When the elementary step BH3* → BH2* + H* on O-covered Ru(0001) with 11.8 preadsorbed O atoms per nm² (slab area 1.02 × 10⁻¹⁴ cm² per cell) is calculated with harmonic transition-state theory on r2SCAN+rVV10//rev-vdW-DF2 (remark: the same calculation in rev-vdW-DF2 missed its lab check on clean surfaces' barriers), the decadic logarithm of the forward rate coefficient in s⁻¹ at 200 °C is 12.3, the decadic logarithm of the forward rate coefficient in s⁻¹ at 300 °C is 12.5, the decadic logarithm of the forward rate coefficient in s⁻¹ at 400 °C is 12.6 and the log10 of the site-normalized backward rate constant in s⁻¹ at unit coverages, 300 °C is 11.6.
We ran PBEsol on HSE06 geometries on Sc substituting for Al complexed with a N interstitial (Sc(Al)–N(i)) in wurtzite AlN (charge +1, spin 1, about Cs symmetry, nucleus: Sc with 6 N at 2.02 to 2.55 Å, part of the defect, 2.14 Å from the atom with the most spin) and found that its local spin population from Voronoi analysis is 0.078 electrons.
We ran harmonic transition-state theory on rev-vdW-DF2 on the surface reaction cyclo[C(CH3)CH2CH2CH2CH2](ads) → cyclo[C(CH3)CH2CH2CH2CH](ads) + H(ads) on HfN(100) with mixed Hf/N termination (remark: this method missed its lab check on barriers) and found that its decadic logarithm of the forward rate coefficient in s⁻¹ at 200 °C is 2.2, its decadic logarithm of the forward rate coefficient in s⁻¹ at 300 °C is 4.2, its decadic logarithm of the forward rate coefficient in s⁻¹ at 400 °C is 5.6 and its log10 of the site-normalized backward rate constant in s⁻¹ at unit coverages, 300 °C is 4.7.
We ran HSE06 ΔSCF on r2SCAN geometries on N substituting for O complexed with S substituting for O (N(O)–S(O)) in β-Ga2O3 (charge +3, on the O site with 3 Ga at 1.84 to 1.94 Å, atom: O with 1 S at 1.66 Å and 2 Ga at 1.93 to 2.26 Å, 1.7 Å from the defect) (remark: such values missed their lab check) and found that its oxygen 1s core-electron binding energy minus its value at the same site in the defect-free lattice is 2.63 eV and its O 1s binding energy minus its site-averaged value in the defect-free lattice is 2.40 eV.
We ran ωB97M-V/SMD//B3LYP-D4 on the cleavage by aqueous H3PO4 of the Zr–N bond in a Zr(OH)3-NHZr(OH)3 cluster modeling the oxidized surface of zirconium nitride (3 additional explicit water molecules, 1 M etchant, pathway in which the metal first binds the incoming group) (remark: this method missed its lab check; includes the metal's uptake of water; the metal may hold too few waters; forms with a further bridge, which can be much lower, were left out) and found that its Gibbs energy at 25 °C of the second transition state, where the zirconium–nitrogen bond breaks, referenced to infinitely separated reactants is -148.1 kJ/mol.
We ran LAK on r2SCAN geometries on an O atom (bonded to 3 Ga; 3.97 Å from the defect) at two interstitial H from a split H2 (charge 0; as one H on metal and a hydroxyl; the metals nearest to either H are Ga at 1.6 Å, Ga at 2.4 Å, Ga at 2.5 Å, Zn at 2.8 Å and Ga at 3.0 Å) in amorphous Ga-Zn oxide (Ga:Zn = 5:1) (remark: such values missed their lab check; a learned potential made the glass) and found that its ¹⁷O C_Q is 4.77 MHz.
We ran PBE0-D3(BJ)//ωB97X-D3(BJ) on an intermediate of the gas-phase ligand exchange Mo(CH2CHCH2)Cp(CO)2 + TiCl4 → MoCpCl(CO)2 + Ti(CH2CHCH2)Cl3 (spin multiplicity 1, containing both the breaking and the forming bonds) (remark: not checked against measurements) and found that its enthalpy minus the summed enthalpies of the isolated reactants, all at 298 K is 70.6 kJ/mol.
When InN (P63mc) with O on 6.25% of the N sites (2.0×10²¹ cm⁻³) (periodic array of neutral dopants, at the undoped r2SCAN lattice, no spin-orbit coupling) is calculated with TASK on r2SCAN geometries (remark: not checked against measurements), the folding-corrected band slope dE/dk at the Fermi surface relative to the undoped band's is 1, the Bloch character of the unfolded band at the Fermi energy is 94 %, the projection of the band onto O atoms at the Fermi surface is 4.8 % and the projected weight of the undoped band on the atom to be replaced, at the Fermi surface is 3.9 %.
We ran PBE0-D3(BJ) on r2SCAN+rVV10 geometries on the reaction Ge-S + H2 → Ge-H + H-S of one molecule with one Ge-S bond in a-GeS2 (lowest located in a site search for this bond type) (remark: the same calculation in r2SCAN+rVV10 missed its lab check on reaction energies; a learned potential made the glass; the attacked bond doesn't fully break) and found that its ΔE_r with respect to the isolated gas molecule and the empty glass host (exothermic if < 0) is -0.72 eV.
When a perovskite (CaTiO3)_8 cell with Zn occupying 1 and Nb occupying 2 of the Ti positions (0 K clamped monodomain response, lowest-energy atomic arrangement found, zero-stress geometry in P1, axes a_pc ≤ b_pc ≤ c_pc) is calculated with PBEsol (remark: the same calculation in r2SCAN+rVV10 missed its lab check; the cell is polar, so this may be a frozen ferroelectric's response; r2SCAN+rVV10 overestimates undoped CaTiO3's permittivity), the mean static dielectric constant ε_0 is 172, the static ε_r (E ∥ a) is 168, the b-axis static k value is 223 and the static dielectric tensor component ε_cc is 124.
When the etch step Br2(g) → Br (on a further Ge) + Br (on the site's own Ge), with the surface's Ge-Ge and Ge-Ge (the named bond) parted, and Ge-H formed (the first reaction of Br2 near the Ge-Ge back bond of (*Ge)3GeH) on hydrogen-terminated germanium (111) with one Ge-H bond per top-layer atom (simulation box with 1.25 nm² in-plane area) is calculated with r2SCAN+rVV10 (remark: this method missed its lab check on barriers; a lower path may exist; another bond may react more easily), the reaction barrier measured from the adsorbed initial state is 0.71 eV, the ΔE‡ measured from the separated reactants is 0.30 eV, the backward activation energy E_a,b is 0.81 eV and the overall reaction barrier, taken as the greatest climb from any state to one after it is 0.71 eV.
We ran DD-r2SCAN on Re on Ti's site in rutile TiO2 (P42/mnm) (net spin 3 μB at charge 0 and 4 μB at charge -1) (remark: the spin is unsure; depends on the cell's size; the host also self-traps holes; such values missed their lab check) and found that its emission FWHM at 0 K for hole capture in charge state -1 is 0.51 eV.